Simulation summary

HSE06 on r²SCAN+rVV10 geometries run on oxygen-deficient Sc-doped rutile TiO2 (2 Ti-site Sc and 1 O vacancy in 8 f.u.), most energetically favorable configuration examined, (101) film epitaxially constrained to the MoO2 lattice, symmetry P1 (remark: not checked against measurements) finished: calculated band gap = 3.99 eV
rev-vdW-DF2 run on SiF2CH3(a) → CH3(a) + SiF2(a), NiSi(111), Ni/Si termination (remark: this method missed its lab check; a stray imaginary mode, so a lower structure may lie near) finished: activation barrier from the adsorbed reactant = 0.89 eV
scalar-relativistic ωB97M-V run on an isolated pair of neutral Se and Pt atoms, lowest electronic state found, head-on collision, by centre-of-mass energy (remark: not checked against measurements) finished: distance of closest approach (at 300 eV) = 0.927 Å, distance of closest approach (at 1000 eV) = 0.686 Å, distance of closest approach (at 3000 eV) = 0.507 Å
RPBE run on interfacial Co in the Rh(111)/Ti-TiN(111) coincidence interface (Ti-terminated TiN), one solute atom per 1.00 nm², with TiN strained -0.4% and -0.4% to fit a 16:13 surface-cell match at 13.9° rotation (remark: the same calculation in r2SCAN missed its lab check; an idealized interface, with no sites tried inside the TiN; the conductor would break within itself first) finished: Rice-Wang change in the work of separation per solute atom (negative if embrittling) (solute on the Rh fracture surface) = -0.13 eV
binary-encounter-Bethe (BEB) theory on Hartree-Fock orbitals with an ωB97M-V threshold run on gaseous Mo(NH2)4, name: tetraamidomolybdenum (remark: not checked against measurements; Hartree-Fock's electronic state may differ from DFT's) finished: total electron-impact ionization cross section at 8 eV = 0.534 Å², total electron-impact ionization cross section at 10 eV = 1.05 Å², total electron-impact ionization cross section at 12 eV = 2.03 Å², total electron-impact ionization cross section at 15 eV = 3.79 Å², total electron-impact ionization cross section at 20 eV = 7.16 Å², total electron-impact ionization cross section at 30 eV = 11.8 Å²
HSE06 run on monoclinic ZrO2 (P21/c), Tc on Zr's site, in its lowest form at each charge (remark: the supercell may bias an open shell's anisotropy; not checked against measurements) finished: slope of the formation energy with tensile biaxial strain in the (001) plane (charge 0) = 90 meV/%, slope of the formation energy with tensile strain under uniaxial stress along [100] (charge 0) = 6 meV/%
r²SCAN + SOC + Boltzmann transport with a constant mean free path run on HfMoSi (hafnium molybdenum silicide) (Pnma), structure optimized with r2SCAN, axes chosen so that c > a > b (remark: not checked against measurements) finished: transverse orbital magnetoresistance Δρ/ρ (averaged over three axes, with field times mean free path at 100 T nm) = 3.0 %, transverse orbital magnetoresistance Δρ/ρ (averaged over three axes, with field times mean free path at 1000 T nm) = 75 %, longitudinal orbital magnetoresistance Δρ/ρ (averaged over three axes, with field times mean free path at 100 T nm) = 0.85 %, longitudinal orbital magnetoresistance Δρ/ρ (averaged over three axes, with field times mean free path at 1000 T nm) = 17 %
r²SCAN+rVV10 run on 6-atom Ta cluster on the bare GaN(10-10) surface, energetically preferred 3D or upright adsorption geometry finished: shortest Ta-Ta distance within the cluster = 2.47 Å, shortest distance to a surface N atom = 1.95 Å, net Bader charge on the cluster = 2.61 e, net Hirshfeld spin moment on the cluster = 1.7 μB, adhesion energy against the free cluster frozen in this shape (positive if bound) = 15.03 eV
r²SCAN+rVV10 run on freestanding (101)-oriented Hf0.5Zr0.5O2 thin film 8 cation layers thick, cut from the ferroelectric orthorhombic Pca2_1 phase, polar axis c, Hf and Zr in alternate planes, with 1 × (O replaced by N on the positive face and H⁺ added on the negative face) per 37 Å² cell (remark: not checked against measurements) finished: polar displacement in the film's middle as a share of the bulk's (along the bulk's direction) = 103 %, polar displacement of the cations relative to the anions in the film's middle (in-plane magnitude) = 0.210 Å, polar displacement of the cations relative to the anions in the film's middle (toward the positive face) = 0.213 Å
r²SCAN-D4//PBE0-D3(BJ) run on gas-phase reaction HfCl3(NHiPr) → HfCl3 + NHiPr (remark: not checked against measurements) finished: bond dissociation enthalpy at 298 K = 412.0 kJ/mol
r²SCAN with HSE06 band edges run on Al7BN8 (Cm), zinc dopant on a boron site, ordered alloy, under the most favorable growth conditions for the defect, Δμ_Zn = 0 eV and Δμ_B = -1.72 eV relative to the elemental phases (remark: the host itself is unstable; the chemical potentials are unsure; not converged with the cell's size; not checked against measurements) finished: formation energy with Fermi level at valence band top (charge -1) = 0.94 eV, formation energy with Fermi level at valence band top (charge -2) = 6.20 eV, formation energy with Fermi level at valence band top (charge -3) = 11.37 eV, formation energy with Fermi level in mid gap = -1.60 eV
HISS run on oxygen vacancy (V_O) close to the interface between amorphous HfO2 and amorphous SiO2, 2.7 Å into the amorphous HfO2 from interface 1, site bonded to 3 Hf, EF at the VBM of amorphous HfO2, vs. O2 molecules (remark: one site in one model; not checked against measurements) finished: formation energy (charge 0) = 7.02 eV
rev-vdW-DF2//r²SCAN+rVV10 run on clean Cu(111) surface, reaction Hf(MeCp)2Me(OMe) → Hf(MeCp)2(OMe)* + Me* (Hf(MeCp)2Me(OMe) = methoxo(methyl)bis(methylcyclopentadienyl)hafnium) at a full inhibitor layer of butylphosphonic acid (bound by BuPO3H2 → PC4H10O3* + ½ H2; 5.4 per nm²), simulation cell cross-section 1.48 nm² (remark: not checked against measurements; a surface atom is drawn up, over an unknown barrier; from a constrained structure, not a true saddle; the inhibitors move aside, over an unknown barrier; the top may be a constrained point on the way into the layer) finished: transition-state energy (relative to the separated reactants) = 2.53 eV, shift of the transition-state energy by the inhibitor (inhibited less uninhibited surface, each at its best site) = 2.81 eV
HISS run on a C dangling bond (backed by three Si, a C adatom over a second-layer C) near the interface of nitrided SiO2 on the polar faces of 4H-SiC, 0.5 Å into the amorphous SiO2 from interface 1, the Si face, (0001), of 4H-SiC against nitrided SiO2, total charge +1, reaction: C-H + H on an anion → bare C + H2 (remark: one path at one site in one model; the bonds that change differ from those named; an end point may not be fully relaxed; the path dips below its start; the reactants have a lower arrangement; the same calculation in HSE06 missed its lab check) finished: energy of the initial state relative to the neutral dangling bond alone, H2 in the gas and a hole at the valence edge of 4H-SiC = -3.17 eV
LAK on r²SCAN geometries run on amorphous indium gallium zinc oxide with an atomic ratio of In:Ga:Zn = 1:1:4, O atom (bonded to 4 Zn; 2.91 Å from the defect) at an O vacancy holding one H (charge -1; as H on metal; the missing O was bonded to 2 Ga and 1 Zn; nearest metals Ga at 1.8 Å, Zn at 1.9 Å, Ga at 2.7 Å, Ga at 3.1 Å and Ga at 3.4 Å) (remark: such values missed their lab check; a learned potential made the glass; it may ionize in a larger cell; metals trap two of the electrons, and in HSE06 such forms are almost never as stable as charge +1) finished: quadrupole coupling C_Q of ¹⁷O = -2.15 MHz
rev-vdW-DF2 run on N_ad on Ni(111) (remark: this method missed its lab check) finished: formation energy (against NH3(g) and H2(g)) = 0.58 eV
RPBE//rev-vdW-DF2 run on RhCl(CO)2 adsorbed on the mixed aluminum/rhodium-terminated (110) face of RhAl already covered with 11.9 hydrogen atoms per square nanometer, cell cross-section 1.01 nm^2 (remark: the same calculation in rev-vdW-DF2 missed its lab check on clean surfaces; an adsorbed state may be short-lived; it may split as it lands) finished: change in adsorption energy from the clean surface (positive if weaker) = 0.21 eV
HSE06-D3(BJ)//r²SCAN+rVV10 run on a-Si3N4 slab terminated by NH2 (4.3 nm⁻²) and NH (4.3 nm⁻²), reaction Mo(CO)6 → Mo(CO)5* + CO at a full inhibitor layer of acetic acid (bound by AcOH + NH2* → C2H3O2* + NH3; 4.3 per nm²), less one molecule per cell,, simulation cell cross-section 1.16 nm² (remark: not checked against measurements; its edge-sharing tetrahedra may be unusually reactive; one patch of a glass that a learned potential made; the slab has a lower form) finished: transition-state energy (relative to the separated reactants) = 0.62 eV, activation barrier (from the adsorbed state) = 1.27 eV, shift of the transition-state energy by the inhibitor (inhibited less uninhibited surface, each at its best site) = 0.13 eV, reaction energy (from the separated reactants to the adsorbed products) = 0.20 eV, reaction energy (from the separated reactants to the separated products) = 0.38 eV
PBEsol (partly with r²SCAN force constants) + T-matrix and Boltzmann transport run on beta-Ga2O3 (C2/m), Au on Ga's site, octahedral Ga site, charge +2, no free-carrier scattering, averaged over directions (remark: the same calculation in r2SCAN missed its lab check on dopants that give free carriers; the defect's scattering is probably a little low) finished: threshold defect concentration (lowering the lattice thermal conductivity at 300 K by 10%) = 5.7e+19 cm⁻³, threshold defect concentration (lowering the lattice thermal conductivity at 300 K by 50%) = 8.1e+20 cm⁻³
PBE0-D3(BJ)//ωB97X-D3(BJ) run on gas-phase ion-pair formation e⁻ + Mg(tBu)Cl → MgCl⁻ + tBu⁺ + e⁻ (remark: not checked against measurements) finished: thermochemical threshold energy at 0 K = 7.07 eV
HSE06 ΔSCF on r²SCAN geometries run on reduced-density amorphous InGaZnO4 (ρ = 5.24 g cm⁻³), O atom (of a hydroxyl; neighbours Ga at 1.89 Å (which has 4 O), Zn at 2.02 Å (4 O); H at 0.973 Å; 0.97 Å from the defect) at interstitial H (charge +1; as a hydroxyl; nearest metals Ga at 2.4 Å, Zn at 2.5 Å, Ga at 2.7 Å, Ga at 3.4 Å and Zn at 3.5 Å) (remark: a learned potential made the glass; without the cell's charged background, about 0.2 eV higher per unit of positive charge) finished: core-level O 1s binding-energy shift (relative to its element's mean in the defect-free film) = 1.37 eV
HSE06+rVV10 on r²SCAN+rVV10 geometries run on one V atom on free-standing monolayer 1H-WSe2 with one Se vacancy in the upper face (remark: the same calculation in r2SCAN+rVV10 missed its lab check) finished: binding energy (at its deepest site, against the free atom, positive if bound) = 3.70 eV, energy relative to the free atom (at the transition state for passing through) = -0.40 eV, energy relative to an adatom on the pristine sheet (at its deepest site) = -2.49 eV, energy relative to an adatom on the pristine sheet (at the transition state for passing through) = 0.81 eV
CCSD(T)//PBE0-D3(BJ) run on the gas-phase reaction Se(SMe)2 → Se(SMe) + SMe (remark: not checked against measurements) finished: bond dissociation enthalpy at 298 K = 204.5 kJ/mol
r²SCAN + SOC + Boltzmann transport with a constant relaxation time run on fluorite-type NbH2 (Fm-3m), at the r2SCAN equilibrium geometry (remark: the same calculation in r2SCAN missed its lab check on Hall coefficients for a constant mean free path) finished: ordinary weak-field Hall coefficient at 295 K (negative if electron-like) = -1.75 ×10⁻¹⁰ m³/C